HSE06 gives substitutional Lu on the Hf site (LuHf) in hafnium oxide [#29] (most favourable atomic arrangement for each defect charge) (remark: not checked against measurements) a lowest principal value of the elastic dipole (positive if it expands the crystal) (charge -1, Fermi level at the valence band top) of 4.8 eV, a middle principal value of the elastic dipole (positive if it expands the crystal) (charge -1, Fermi level at the valence band top) of 7.8 eV and a highest principal value of the elastic dipole (positive if it expands the crystal) (charge -1, Fermi level at the valence band top) of 10.4 eV.
B2GP-PLYP-D3(BJ)//ωB97X-D3(BJ) gives gaseous ZnH(NEt2) (name: (diethylamido)hydridozinc) (remark: not checked against measurements; the ion is at best metastable) an adiabatic electron affinity of -0.42 eV and an anion vertical detachment energy of 0.64 eV.
r2SCAN-D4/SMD//B3LYP-D4 predicts that Si–Sn bond oxidation in SiF₃-SnH₃ (SiGeSn model cluster) by aqueous HO₂⁻ (1 M etchant, +3 explicit H2O, multi-step oxidation) (remark: this method missed its lab check) has a Gibbs energy of the seventh intermediate relative to the separated reactants (adduct, 25 °C) of -64.1 kJ/mol, a Gibbs energy of the eighth transition state relative to the separated reactants (Sn-O forms, Si-Sn breaks and O-O breaks, 25 °C) of -68.1 kJ/mol and a Gibbs energy of the product complex relative to the separated reactants (25 °C) of -519.3 kJ/mol.
HSE06 predicts that interstitial C (Cᵢ) in gallium nitride (remark: a lower state may be missing; the host's gap may be too narrow; this method missed its lab check) has a transition level above valence band (0/-1) of 2.99 eV and a transition level below conduction band (0/-1) of 0.22 eV.
PBEsol gives Ti substituting for Hf in a Ti₃AlC(001)/monoclinic HfO₂(001)/Ti₃AlC(001) stack (at interface 1, 3.0 Å from the electrode's outer plane, bonded to 6 O, 7.5×10¹³ per cm²) (remark: one site in one model) a number of Bader electrons that the electrode gains from the defect of -0.17 and a Bader charge of the Ti atom of 1.91 e.
RPBE//rev-vdW-DF2 gives CH₂C on Si-terminated tetragonal WSi₂(112) (remark: the same calculation in rev-vdW-DF2 missed its lab check; the surface itself rearranges) a formation energy (against CH4(g) and H2(g)) of 2.80 eV.
optB88-vdW//rev-vdW-DF2 gives the elementary step cyclo[C(C(C)(CH₃))CCHC(CH₃)(O)CHCH]* -> cyclo[C(C(C)(CH₂))CCHC(CH₃)(O)CHCH]* + H* on the Ru(101̄1) surface (remark: not checked against measurements) a reaction energy (each species adsorbed separately) of -0.07 eV.
HSE06-D3//r2SCAN+rVV10 gives HCl adsorbed on the amorphous Al₂O₃ surface carrying 7.2 OH per square nanometre (coverage 0.90 per nm², reacted: split into Cl (on Al) and H (on O), 1 Cl-H bond opened) (remark: not checked against measurements; one small patch, and a learned potential made the glass; the surface is metastable, as it has a lower form; other products may be lower) a reactive adsorption energy from the gas (negative if exothermic) of -1.42 eV.
ωB97M-V//ωB97X-D3(BJ) gives gaseous ZnMe(tBu) (name: (tert-butyl)(methyl)zinc) (remark: not checked against measurements) an adiabatic ionization energy of 7.75 eV.
PBE0-D3(BJ) predicts that the gas-phase reaction CH2CHOH → C2H2 + H2O (remark: the same calculation in ωB97M-V missed its lab check on main-group barriers) has an activation enthalpy at 298 K (one step) of 330.3 kJ/mol and an activation entropy at 298 K and 1 bar (one step) of 7 J/(mol K).
HSE06 gives diffusion of the pair of substitutional As and a vacancy on Si sites in bulk diamond-cubic Si (defect charge state 0) (remark: not checked against measurements) a migration barrier of 1.17 eV.
RPBE on rescaled r2SCAN geometries gives an unsupported Ø 0.43 nm nanowire with [111] axial orientation, made of ruthenium monosilicide [#221] (Ru₃Si₃ per period, 6 atoms in total) a density of states at the Fermi level of 0.792 states/(eV atom).
rev-vdW-DF2 gives CCCCC adsorbed on the Al-terminated θ-CuAl₂(001) surface (remark: the surface itself rearranges) a shortest bond from adsorbate C to surface Al of 2.01 Å and a longest C-C bond length within the adsorbate of 1.33 Å.
HSE06-D3//r2SCAN+rVV10 gives atomic Cl adsorbed on fluorinated monoclinic ZrO2(001), with 7.5 bridging F per nm² (coverage of 0.93 × 10¹⁴ cm⁻²) (remark: not checked against measurements) an adsorption energy (negative if bound) of -0.94 eV and an adsorption energy (against half a free Cl2 molecule) of 0.37 eV.
a collision-limit estimate on r2SCAN-D4//PBE0-D3(BJ) gives the gas-phase reaction SiMe2F2 → SiMeF2 + Me (remark: not checked against measurements) a log10 of an upper bound on the high-pressure rate constant in s⁻¹ (200 °C) of -23.2, a log10 of an upper bound on the high-pressure rate constant in s⁻¹ (300 °C) of -15.8 and a log10 of an upper bound on the high-pressure rate constant in s⁻¹ (400 °C) of -10.7.
LAK ΔSCF on r2SCAN geometries predicts that the O atom (of those within 4 Å) whose 1s level changes most at an O vacancy (charge +2) in indium gallium oxide (amorphous, 1 In per 2 Ga) (remark: not checked against measurements; a learned potential made the glass; without the cell's charged background, about 0.2 eV higher per unit of positive charge; some sites include a lasting rearrangement of the glass) has a core-level O 1s binding-energy shift (relative to its element's mean in the defect-free film, mean over 8 sites) of 0.48 eV, a core-level O 1s binding-energy shift (relative to its element's mean in the defect-free film, lowest of 8 sites) of -0.51 eV, a core-level O 1s binding-energy shift (relative to its element's mean in the defect-free film, highest of 8 sites) of 1.14 eV, a core-level O 1s binding-energy shift (relative to its element's mean in the defect-free film, mean over the 3 sites where it's bonded to 2 In and 2 Ga) of 0.47 eV and a core-level O 1s binding-energy shift (relative to its element's mean in the defect-free film, mean over the 3 sites where it's bonded to 1 In and 2 Ga) of 0.60 eV.
r2SCAN+rVV10 with PBEsol's Born charges and ε∞ predicts that SrTiO₃ (perovskite) ((111) film clamped to the lattice of SrMoO3, space group Cc, pseudocubic axes a ≤ b ≤ c, single domain at 0 K and fixed strain) (remark: this method missed its lab check; functionals give different space groups; seems to include a switch that may be irreversible; the cell is polar, so this may be a frozen ferroelectric's response; omits the quantum motion that keeps real SrTiO3 non-polar) has a permittivity between fields of ±1 MV/cm (normal to the film) of 359, a polarization induced by 1 MV/cm (normal to the film, in the stiffer sense) of 25.27 μC/cm² and an energy density stored at 1 MV/cm (normal to the film, in the stiffer sense) of 11.58 J/cm³.
r2SCAN molecular dynamics predicts that a lattice Mo atom given an initial recoil energy in molybdenum disulfide (2H polytype, bonded to 6 S, 150-atom cell at 0 K, at r2SCAN+rVV10's lattice, kicked about 3° off the line of one of its bonds, towards that neighbour, 3° from pointing at a bonded neighbour, 130° from the c axis, on a line that passes 0.1 Å from the S atom 2.4 Å ahead, one trajectory after a recoil of 17.2 eV) has a potential energy over the perfect crystal's (at 6.91 fs) of 2.23 eV, a potential energy over the perfect crystal's (at 8.96 fs) of 3.67 eV, a potential energy over the perfect crystal's (at 13.52 fs) of 6.71 eV, a potential energy over the perfect crystal's (at 20.47 fs) of 6.66 eV, a potential energy over the perfect crystal's (at 30.4 fs) of 8.01 eV and a potential energy over the perfect crystal's (at 46.26 fs) of 11.59 eV.
r2SCAN gives an O atom (bonded to 1 In and 2 Ga; 3.97 Å from the defect) at interstitial H (charge -1; as H on metal; nearest metals Zn at 1.7 Å, In at 1.9 Å, Zn at 2.6 Å, Zn at 3.4 Å and Ga at 3.4 Å) in glassy InGaZnO₄ (remark: not checked against measurements; a learned potential made the glass; usually not the lowest form at this charge; without the cell's charged background, about 0.2 eV higher per unit of positive charge; with the core hole its sign may differ) an initial-state O 1s binding-energy shift (relative to its element's mean in the defect-free film) of -0.25 eV and an initial-state O 1s binding-energy shift (relative to the same atom without the defect) of -0.11 eV.
RPBE//r2SCAN+rVV10 gives an inhibitor layer of trimethoxy(propyl)silane (bound by Si(nPr)(OMe)3 → SiC6H15O3* + ½ H2) on bare Pt(111) (1.67 nm² cell) (remark: r2SCAN+rVV10 missed its lab check on layers' densities and losses) a reaction energy per added molecule (from 0 to 0.6 per nm²) of 1.37 eV, a reaction energy per added molecule (from 0.6 to 1.2 per nm²) of 1.44 eV, a reaction energy per added molecule (from 1.2 to 1.8 per nm²) of 1.94 eV and a reaction energy per added molecule (from 1.8 to 2.4 per nm²) of 3.38 eV.
r2SCAN+rVV10 predicts that a surface O atom (bonded to H and 3 Mo; 0.2 Å above the adsorbate-free surface's top heavy atom) beside reacted hexafluoroacetylacetone (enol) (split into C5HF6O2 (on Mo) and H (on O)) on p(2×1)-O/Mo(110) (0.5 ML, threefold hollow) (coverage 0.89 × 10¹⁴ cm⁻²) (remark: other products may be lower) has a bond length O-H of 0.97 Å, a shortest bond length O-Mo of 2.11 Å and a longest bond length O-Mo of 2.23 Å.
HSE06+rVV10 on r2SCAN+rVV10 geometries predicts that one Na adatom on free-standing monolayer h-BN with a tetravacancy (one N and its three neighbours removed) whose 6 rim atoms each hold one H (remark: the same calculation in r2SCAN+rVV10 missed its lab check) has a binding energy (at its deepest site, against the free atom, positive if bound) of 0.18 eV, an energy relative to the free atom (at the transition state for passing through) of 1.16 eV, an energy relative to an adatom on the pristine sheet (at its deepest site) of -0.04 eV and an energy relative to an adatom on the pristine sheet (at the transition state for passing through) of 1.30 eV.
harmonic transition-state theory on r2SCAN+rVV10//rev-vdW-DF2 predicts that the reaction HCl* → Cl* + H* on Si-terminated C54-TiSi2(111) precovered with 8.8 Si per nm² (1.36 nm² cell) (remark: the same calculation in rev-vdW-DF2 missed its lab check on clean surfaces' barriers) has a log10 of the forward rate constant in s⁻¹ (200 °C) of 8.6, a log10 of the forward rate constant in s⁻¹ (300 °C) of 9.2, a log10 of the forward rate constant in s⁻¹ (400 °C) of 9.6, a log10 of the backward rate constant in s⁻¹ (300 °C, per site at unit coverages) of 0.3 and a log10 of the reaction probability per collision from the gas (300 °C) of -3.0.
HSE06-D3(BJ)//r2SCAN+rVV10 gives the reaction Ru(tmm)(CO)3 → Ru(tmm)(CO)2* + CO (Ru(tmm)(CO)3 = tricarbonyl(trimethylenemethane)ruthenium) at a full inhibitor layer of (dimethylamino)trimethylsilane (bound by SiMe3(NMe2) + H* → SiC3H9* + C2H7N; 2.0 per nm²), less one molecule per cell, on (0001) surface of β-Si₃N₄ with 6.0 OH and 6.0 NH groups per square nanometre (slab cell with a surface area of 1.50 nm²) (remark: not checked against measurements; the slab has a lower form) a reaction energy (from the separated reactants to the adsorbed products) of 0.53 eV and a reaction energy (from the separated reactants to the separated products) of 0.69 eV.
rev-vdW-DF2 on r2SCAN+rVV10 geometries gives single Ru adatom on a free-standing pristine 1H-WSe₂ monolayer (remark: the same calculation in r2SCAN+rVV10 missed its lab check) a binding energy (at its deepest site, against the free atom, positive if bound) of 2.51 eV and an energy relative to the free atom (at the transition state for passing through) of -1.26 eV.
ωB97M-V/SMD//B3LYP-D4 predicts that the aqueous oxidation of the Ge-Ge bond of GeH(GeH3)F-GeH3 (a cluster model of germanium) by H2O2 (3 further explicit waters, etchant at 1 mol/L, an alternative to the lowest path found, one-step oxidation) (remark: this method missed its lab check; ωB97M-V's barriers for Ge and SiGe are far above those from measured etch rates) has a Gibbs energy barrier at 25 °C (largest rise from the reactants or any minimum reached first) of 138.5 kJ/mol.
r2SCAN gives an O atom (bonded to 3 Zn; 2.76 Å from the defect) at an O vacancy holding two H (charge 0; as two H on metals; the missing O was bonded to 1 Ga and 3 Zn; nearest metals Zn at 1.6 Å, Ga at 1.9 Å, Zn at 1.9 Å, Zn at 3.0 Å and Zn at 3.2 Å) in amorphous Ga-Zn oxide (Ga:Zn = 1:2) (remark: such values missed their lab check; a learned potential made the glass) a quadrupole coupling C_Q of ¹⁷O of 4.79 MHz and a field-gradient asymmetry η of 0.48.
ωB97M-V/C-PCM//B3LYP-D4 gives Si-O cleavage by aqueous HF/HCl in a Si(OH)₃-OSi(OH)₃ cluster representing SiO₂ (3 extra explicit H2O, [preassociated etchant] = 1 M, associative mechanism) (remark: this method missed its lab check) a Gibbs energy of the reactant complex relative to the separated reactants (25 °C) of 15.1 kJ/mol, a Gibbs energy of the first transition state relative to the separated reactants (Si-F forms and H transfer, 25 °C) of 51.2 kJ/mol, a Gibbs energy of the first intermediate relative to the separated reactants (adduct, 25 °C) of 25.4 kJ/mol, a Gibbs energy of the second intermediate relative to the separated reactants (adduct, 25 °C) of 15.4 kJ/mol, a Gibbs energy of the third transition state relative to the separated reactants (Si-O breaks, 25 °C) of 22.0 kJ/mol and a Gibbs energy of the product complex relative to the separated reactants (25 °C) of 0.7 kJ/mol.
HSE06 on r2SCAN geometries gives an In atom (bonded to 5 O at 2.05 to 2.25 Å) in amorphous phase of In-Ga-Zn-O with 5:1:6 cation stoichiometry (undefected host, quenched structure no. 2) (remark: such values missed their lab check, which had only other elements; a learned potential made the glass) a quadrupole coupling C_Q of ¹¹⁵In of 159 MHz.
r2SCAN predicts that substitutional F at the O site in a-InGaZnO with In:Ga:Zn = 1:1:2 (charge -1, as a fluoride ion, with two electrons trapped near it, with F bonded to Zn at 1.96 Å, In at 2.19 Å) (remark: a learned potential made the glass; in a larger cell the conduction band may take its electrons) has a highest harmonic wavenumber of the defect's atoms, with the host held of 366 cm-1 and a Bader charge of that F of -0.78 e.
PBE0-D3(BJ)//ωB97X-D3(BJ) predicts that gas-phase AlCl₂⁺ production via e⁻ + AlCl₂(NH₃) → AlCl₂⁺ + NH₃ + 2e⁻ (remark: not checked against measurements) has a thermochemical threshold energy at 0 K of 9.13 eV.
HSE06 predicts that a Hf atom (bonded to 6 O at 2.10 to 2.52 Å and 1 Hf at 3.81 Å; 1.9 Å from the defect's centre; 1.4 Å into the monoclinic HfO2 from the interface) at an O vacancy (charge -1; spin moment 1 μB; 1.5 Å into the monoclinic HfO2 from the interface) in a stack of monoclinic HfO₂(001) film on an amorphous SiO₂ substrate (remark: one small model of the interface) has an intrinsic-atomic-orbital (IAO) charge of Hf (ground state) of 1.05 e.